DFT results

When Ge substituting for Al (site 2 of 3) in CoAl5 (P-3m1) (1 in 20) is calculated with PBEsol, the D(E) averaged from about 0.4 eV below to about 0.4 eV above E_F is 0.524 states/eV per atom, the spin polarization ratio near the Fermi energy is -11.93 %, the cell spin magnetic moment is 1.645 Bohr magnetons and the largest atomic spin magnetic moment is 0.468 Bohr magnetons. We ran AM05 on a substitutional Al impurity at the Sn site (Al_Sn) in Ag2CuSnS4 (No. 82) (1 in every 4 substituted) and found that its D(E) averaged from about 0.4 eV below to about 0.4 eV above E_F is 0.587 states/eV per atom. When the neutral Al self-interstitial (Al_i) in Sc3ZnAl3Ge2 (No. 157) (periodic cell with 27 atoms) is calculated with HSEsol, the D(E) averaged from about 0.4 eV below to about 0.4 eV above E_F is 0.355 states/eV per atom. We ran r²SCAN+SOC on a substitutional Cd impurity at the In site (Cd_In) in Mg4Ag3In (No. 123) (1 in every 4 substituted) (remark: doubtful) and found that its D(E) averaged from about 0.4 eV below to about 0.4 eV above E_F is 0.243 states/eV per atom.